## Y-Co-Ag-Bi compound Y₂CoAgBi₂ [R3m, no. 160]
GGA-PBEsol results
V/N: 23.5 Å3/atom

## platinum palladium silicide (PtPdSi₂) [P2₁/m, no. 11], with -3% equibiaxial strain parallel to (010) in the ordered crystal's frame
GGA-PBEsol results
a: 5.376 Å
cell length b: 3.683 Å
cell length c: 5.799 Å

## In2GaSe2S, sheet
HSE06@PBE results
VBM depth below vacuum: 6.48 eV

## ordered Sc₀.₅In₀.₅N [P3m1, no. 156], (11-20) facet, 8.9-Å-thick slab
r²SCAN results
VBM depth below vacuum: 4.71 eV

## ordered Ba₀.₅Sr₀.₅FI [Imma, no. 74]
GGA-PBEsol results
remark: doubtful: it includes the strain energy of another functional's geometry
ΔHf: -2.98 eV atom⁻¹

## ordered Cd₀.₅Hg₀.₅S, thin film exposing the (11-20) face, ≈8 Å thick, S → Te substitution at the outermost S sites
GGA-PBEsol results
CBM depth below vacuum: 4.00 eV

## MnP-type PtSi, (100) facet, 11.2-Å-thick slab
PET-OMat-S (machine-learned potential) results
surface energy σ: 1.32 J/m^2

## tetragonal WSi₂ [I4/mmm, no. 139], neutral silicon-site vacancy, 27-atom supercell at -0.5% equibiaxial strain parallel to (001), W-rich growth conditions
PET-MAD-S 1.6 (machine-learned potential) results
E_f: 1.28 eV

## ordered Sc₀.₂₅Al₀.₇₅N [Pm-3m, no. 221], sulfur dopant on a nitrogen site (next to 6 Al), site fraction 1/16
GGA-PBE results
a: 4.285 Å
average nearest-neighbor distance at the 6-coordinate dopant site: 2.332 Å
volume change per atom: 4.800 %

## manganese nickel silicide (MnNi₂Si) [Fm-3m, no. 225], neutral manganese-site vacancy, 32-atom supercell, referenced to the pure elements
PET-OMat-S (machine-learned potential) results
E_f: 0.68 eV

## hcp Rh [P63/mmc], (10-11) surface, 6.2 Å film
optB88-vdW results
N(E) within ~0.2 eV of EF: 1.788 states/eV per atom

## ordered Hf₀.₇₅Zr₀.₂₅Te₀.₂₅SSe₀.₇₅ [Cm, no. 8]
r²SCAN+D3(BJ) results
remark: doubtful
N(E) within ~0.4 eV of EF: 0.064 states/eV per atom

## α-quartz BeF2 [P3121], (0001) surface, 7.0 Å film
PW91 results
CBM depth below vacuum: 2.51 eV

## Sc-Pt-In compound ScPtIn [P31m, no. 157]
GGA-PBEsol results
N(E) within ~0.4 eV of EF: 0.563 states/eV per atom

## zinc-blende GaN, neutral nitrogen interstitial, 32-atom simulation cell
DFT-LDA results
largest displacement of a host atom: 0.646 Å

## cesium scandium fluoride (CsScF₄) [I-4m2, no. 119], (100) facet, 16.2-Å-thick slab
GGA-PBE results
remark: doubtful: it includes the strain energy of another functional's geometry
surface energy σ: -0.07 J/m^2

## InGaTe2, sheet
GGA-PBE results
VBM depth below vacuum: 5.35 eV

## magnesium zirconium oxide (MgZrO₃) [R3c, no. 161], (11-20) facet, 10.7-Å-thick slab
GGA-PBEsol results
remark: doubtful: it includes the strain energy of another functional's geometry
surface energy σ: 1.67 J/m^2

## ordered Sb₂Se₀.₅Te₂.₅ [C2/m, no. 12]
GGA-PBEsol results
a: 19.95 Å
cell length b: 4.227 Å
cell length c: 7.315 Å
theoretical density: 6.529 g/cm³
average nearest-neighbor distance ⟨dNN⟩: 3.001 Å
conventional unit-cell parameter β: 96.96 °

## Th-Al compound ThAl₃ [P6₃/mmc, no. 194]
MACE-MPA-0 (machine-learned potential) results
single-crystal elastic constant C44: 61.89 GPa
maximum zone-centre phonon frequency ω_max of the modelled cell: 313.7 cm^-1
Voigt-Reuss-Hill Poisson ratio ν_VRH: 0.312
longitudinal wave velocity of the polycrystalline aggregate: 5.003 km s⁻¹
transverse wave speed cT in a polycrystalline solid: 2.617 km s⁻¹
elastic-constant Debye temperature TD: 315.9 K

## In3Al3N4As2 [P3m1], neutral Al vacancy (site 3 of 3), 36-atom cell
GGA-PBEsol results
N(E) within ~0.4 eV of EF: 0.113 states/eV per atom

## ordered AlP₀.₂As₀.₈ [I-4m2, no. 119], (100) facet, 8.0-Å-thick slab
DFT-LDA results
computed band gap: 1.10 eV

## wurtzite BP, (10-10) facet, 11.1-Å-thick slab
DFT-LDA results
VBM depth below vacuum: 5.22 eV

## Ga2Al3P2As3 [Imm2], (100) surface, 7.9 Å film
TPSS results
computed band gap: 1.13 eV